Computed values

Crystal	Case	Theory	Remark	Log10 of the uptake rate on oxidised W over that on SiO2 (250 °C)	Log10 of the uptake rate on oxidised W over that on SiO2 (350 °C)
WO3 (amorphous, OH: 4.1 nm⁻², W native oxide model) vs SiO2 (amorphous, OH: 4.1 nm⁻²)	initial uptake of (2,4-dimethylpentadienyl)(ethylcyclopentadienyl)ruthenium with no inhibitor, precursor gas at 10 Pa	transition-state theory on optB88-vdW//r2SCAN+rVV10 (no better than guessing on published processes)	r2SCAN+rVV10 missed its lab check on sticking probabilities; first steps on ideal surfaces, not a film's selectivity; one patch of a glass that a learned potential made; the slab has a lower form; this approach missed its lab check on selectivity; uptake on SiO2 is rough	4.3	3.4